Simulation summary

| Compound | System | Method | Remark | Result |
|---|---|---|---|---|
| amorphous Si$_3$N$_4$, surface groups: 4.3 NH$_2$/nm² + 4.3 NH/nm² | pivalic acid adsorbed, lateral cell area: 1.16 nm² | transition-state theory on HSE06-D3(BJ)//r2SCAN+rVV10 | not checked against measurements; one patch of a glass that a learned potential made; the slab has a lower form | activation energy for molecular desorption from the Arrhenius equation at 250 °C 1.02 eV; log10 of the rate constant for non-dissociative desorption in s⁻¹ at 150 °C 5.6; log10 of the rate constant for non-dissociative desorption in s⁻¹ at 250 °C 8.0; log10 of the rate constant for non-dissociative desorption in s⁻¹ at 350 °C 9.6; log10 of the rate constant for non-dissociative desorption in s⁻¹ at 450 °C 10.7 |
| SiOCH model surface of methylated a-SiO$_2$ (2.8 Si-CH$_3$/nm², 1.4 OH/nm²) | bis(cyclopentadienyl)dimethylhafnium adsorbed, lateral cell area: 1.45 nm² | transition-state theory on r2SCAN+rVV10 | not checked against measurements; one patch of a glass that a learned potential made; the slab may have a lower form | activation energy for molecular desorption from the Arrhenius equation at 250 °C 0.63 eV; log10 A (s⁻¹), molecular desorption, 250 °C 18.0; log10 of the rate constant for non-dissociative desorption in s⁻¹ at 150 °C 10.4; log10 of the rate constant for non-dissociative desorption in s⁻¹ at 250 °C 11.9; log10 of the rate constant for non-dissociative desorption in s⁻¹ at 350 °C 12.9 |
| a-Ta$_2$O$_5$ with an OH site density of 4.7 sites/nm² | MoO2Cl2 adsorbed on a full inhibitor layer of acetic acid (bound by AcOH + OH* → C2H3O2* + H2O; 3.9 per nm²), lateral cell area: 1.27 nm² | transition-state theory on r2SCAN+rVV10 | not checked against measurements; one patch of a glass that a learned potential made; the slab has a lower form; with estimated vibrations | activation energy for molecular desorption from the Arrhenius equation at 400 °C 1.35 eV; log10 A (s⁻¹), molecular desorption, 400 °C 18.8; log10 of the rate constant for non-dissociative desorption in s⁻¹ at 250 °C 5.8; log10 of the rate constant for non-dissociative desorption in s⁻¹ at 400 °C 8.7; log10 of the rate constant for non-dissociative desorption in s⁻¹ at 550 °C 10.6 |
| model of the native oxide film on cobalt, wurtzite CoO(0001) with bridging OH at a surface density of 5.7 nm⁻² | (cyclopentadienyl)trimethoxohafnium adsorbed, lateral cell area: 1.40 nm² | transition-state theory on rev-vdW-DF2//r2SCAN+rVV10 | not checked against measurements; includes a rearrangement of the surface; this method nearly closes the oxide's gap | activation energy for molecular desorption from the Arrhenius equation at 250 °C 1.78 eV; log10 of the rate constant for non-dissociative desorption in s⁻¹ at 150 °C 2.3; log10 of the rate constant for non-dissociative desorption in s⁻¹ at 250 °C 6.4; log10 of the rate constant for non-dissociative desorption in s⁻¹ at 350 °C 9.2; log10 of the rate constant for non-dissociative desorption in s⁻¹ at 450 °C 11.1 |
| bare Mo(110) | pyrrole adsorbed, 1.12 nm² cell | transition-state theory on rev-vdW-DF2//r2SCAN+rVV10 | this method missed its lab check on desorption | activation energy for molecular desorption from the Arrhenius equation at 250 °C 2.25 eV; log10 of the rate constant for non-dissociative desorption in s⁻¹ at 150 °C -8.3; log10 of the rate constant for non-dissociative desorption in s⁻¹ at 250 °C -3.2; log10 of the rate constant for non-dissociative desorption in s⁻¹ at 350 °C 0.3; log10 of the rate constant for non-dissociative desorption in s⁻¹ at 450 °C 2.7 |
| bare TiN(100) | bis(ethylcyclopentadienyl)ruthenium adsorbed on a full inhibitor layer of pyridine (bound by pyridine → C5H4N* + ½ H2; 4.5 per nm²), less one molecule per cell,, 1.78 nm² cell | transition-state theory on optB88-vdW//r2SCAN+rVV10 | not checked against measurements; its electronic state is in doubt; with estimated vibrations | activation energy for molecular desorption from the Arrhenius equation at 250 °C 0.71 eV; log10 of the rate constant for non-dissociative desorption in s⁻¹ at 150 °C 9.8; log10 of the rate constant for non-dissociative desorption in s⁻¹ at 250 °C 11.4; log10 of the rate constant for non-dissociative desorption in s⁻¹ at 350 °C 12.5 |
| bare tungsten(110) | bis(acetylacetonato)dioxomolybdenum adsorbed, lateral cell area: 1.48 nm² | transition-state theory on rev-vdW-DF2//r2SCAN+rVV10 | this method missed its lab check on desorption; the adsorbed molecule has a nearly broken bond | activation energy for molecular desorption from the Arrhenius equation at 250 °C 5.35 eV; log10 of the rate constant for non-dissociative desorption in s⁻¹ at 150 °C -41.9; log10 of the rate constant for non-dissociative desorption in s⁻¹ at 250 °C -29.7; log10 of the rate constant for non-dissociative desorption in s⁻¹ at 350 °C -21.5; log10 of the rate constant for non-dissociative desorption in s⁻¹ at 450 °C -15.5 |
| bare C54-TiSi$_2$(001) slab | (cyclopentadienyl)tris(dimethylamido)hafnium adsorbed, lateral cell area: 1.57 nm² | transition-state theory on rev-vdW-DF2//r2SCAN+rVV10 | not checked against measurements; the adsorbed molecule has a nearly broken bond; the slab has a lower form | activation energy for molecular desorption from the Arrhenius equation at 250 °C 2.10 eV; log10 of the rate constant for non-dissociative desorption in s⁻¹ at 150 °C -3.0; log10 of the rate constant for non-dissociative desorption in s⁻¹ at 250 °C 1.8; log10 of the rate constant for non-dissociative desorption in s⁻¹ at 350 °C 5.0; log10 of the rate constant for non-dissociative desorption in s⁻¹ at 450 °C 7.3 |
| Ru(0001)-(2×2)-O (0.25 ML, hcp sites) | tetrakis(dimethylamido)hafnium adsorbed, lateral cell area: 1.01 nm² | transition-state theory on rev-vdW-DF2//r2SCAN+rVV10 | not checked against measurements; crowded by its periodic images | activation energy for molecular desorption from the Arrhenius equation at 250 °C 2.50 eV; log10 of the rate constant for non-dissociative desorption in s⁻¹ at 150 °C -6.0; log10 of the rate constant for non-dissociative desorption in s⁻¹ at 250 °C -0.2; log10 of the rate constant for non-dissociative desorption in s⁻¹ at 350 °C 3.6; log10 of the rate constant for non-dissociative desorption in s⁻¹ at 450 °C 6.4 |
| amorphous TiO2 with 4.1 OH per nm² | dicarbonyl(methylcyclopentadienyl)(nitrosyl)molybdenum adsorbed, 1.46 nm² cell | transition-state theory on optB88-vdW//r2SCAN+rVV10 | not checked against measurements; one patch of a glass that a learned potential made | activation energy for molecular desorption from the Arrhenius equation at 250 °C 1.01 eV; log10 of the rate constant for non-dissociative desorption in s⁻¹ at 150 °C 6.2; log10 of the rate constant for non-dissociative desorption in s⁻¹ at 250 °C 8.5; log10 of the rate constant for non-dissociative desorption in s⁻¹ at 350 °C 10.0; log10 of the rate constant for non-dissociative desorption in s⁻¹ at 450 °C 11.1 |
| a-Al$_2$O$_3$ with an OH site density of 7.2 sites/nm² | MoCl5 adsorbed on a full inhibitor layer of aniline (bound by aniline + OH* → C6H6N* + H2O; 4.5 per nm²), less one molecule per cell,, lateral cell area: 1.11 nm² | transition-state theory on optB88-vdW//r2SCAN+rVV10 | not checked against measurements; one patch of a glass that a learned potential made; the adsorbed precursor has a lower state, perhaps behind a barrier; the slab has a lower form; with estimated vibrations | activation energy for molecular desorption from the Arrhenius equation at 400 °C 0.71 eV; log10 of the rate constant for non-dissociative desorption in s⁻¹ at 250 °C 9.7; log10 of the rate constant for non-dissociative desorption in s⁻¹ at 400 °C 11.3; log10 of the rate constant for non-dissociative desorption in s⁻¹ at 550 °C 12.2 |
| bare copper(111) | hexamethyldisilazane adsorbed, lateral cell area: 0.88 nm² | transition-state theory on rev-vdW-DF2//r2SCAN+rVV10 | this method missed its lab check on desorption; crowded by its periodic images | activation energy for molecular desorption from the Arrhenius equation at 250 °C 0.59 eV; log10 of the rate constant for non-dissociative desorption in s⁻¹ at 150 °C 9.2; log10 of the rate constant for non-dissociative desorption in s⁻¹ at 250 °C 10.6; log10 of the rate constant for non-dissociative desorption in s⁻¹ at 350 °C 11.5; log10 of the rate constant for non-dissociative desorption in s⁻¹ at 450 °C 12.1 |
| a-HfO$_2$ with an OH site density of 6.7 sites/nm² | (cyclopentadienyl)tris(dimethylamido)hafnium adsorbed on a full inhibitor layer of benzenethiol (bound by PhSH + OH* → C6H5S* + H2O; 4.2 per nm²), lateral cell area: 1.19 nm² | transition-state theory on r2SCAN+rVV10 | not checked against measurements; one patch of a glass that a learned potential made; with estimated vibrations | activation energy for molecular desorption from the Arrhenius equation at 250 °C 0.71 eV; log10 A (s⁻¹), molecular desorption, 250 °C 19.1; log10 of the rate constant for non-dissociative desorption in s⁻¹ at 150 °C 10.6; log10 of the rate constant for non-dissociative desorption in s⁻¹ at 250 °C 12.3 |
| native copper oxide modeled as Cu$_2$O(100) with 5.6 bridging OH nm⁻² | HfI4 adsorbed, lateral cell area: 1.43 nm² | transition-state theory on optB88-vdW//r2SCAN+rVV10 | not checked against measurements; includes a rearrangement of the surface | activation energy for molecular desorption from the Arrhenius equation at 250 °C 1.67 eV; log10 of the rate constant for non-dissociative desorption in s⁻¹ at 150 °C -2.1; log10 of the rate constant for non-dissociative desorption in s⁻¹ at 250 °C 1.8; log10 of the rate constant for non-dissociative desorption in s⁻¹ at 350 °C 4.3; log10 of the rate constant for non-dissociative desorption in s⁻¹ at 450 °C 6.2 |
| amorphous WO3 with 4.1 OH per nm² (a model of tungsten's native oxide) | (ethylcyclopentadienyl)(pyrrolyl)ruthenium adsorbed, 1.46 nm² cell | transition-state theory on r2SCAN+rVV10 | not checked against measurements; one patch of a glass that a learned potential made | activation energy for molecular desorption from the Arrhenius equation at 250 °C 1.40 eV; log10 A (s⁻¹), molecular desorption, 250 °C 18.7; log10 of the rate constant for non-dissociative desorption in s⁻¹ at 150 °C 2.1; log10 of the rate constant for non-dissociative desorption in s⁻¹ at 250 °C 5.3; log10 of the rate constant for non-dissociative desorption in s⁻¹ at 350 °C 7.4; log10 of the rate constant for non-dissociative desorption in s⁻¹ at 450 °C 9.0 |
| hydroxylated ZrO$_2$($\bar{1}$11) in the monoclinic phase, with 4.5 bridging OH/nm² | dichlorobis(cyclopentadienyl)hafnium adsorbed, lateral cell area: 1.33 nm² | transition-state theory on optB88-vdW//r2SCAN+rVV10 | not checked against measurements; includes a rearrangement of the surface | activation energy for molecular desorption from the Arrhenius equation at 250 °C 1.51 eV; log10 of the rate constant for non-dissociative desorption in s⁻¹ at 150 °C 0.2; log10 of the rate constant for non-dissociative desorption in s⁻¹ at 250 °C 3.7; log10 of the rate constant for non-dissociative desorption in s⁻¹ at 350 °C 6.0; log10 of the rate constant for non-dissociative desorption in s⁻¹ at 450 °C 7.7 |